DFT results

Compound	Space group	Functional	Remark	Energy of the first plasmon for the polarisation of highest conductivity or averaged over polarisations [eV]
TiTaSi	Fddd	r2SCAN, for the best-conducting or the mean polarisation	above a zero of ε1 at 1.14 eV that is too damped to count	20.29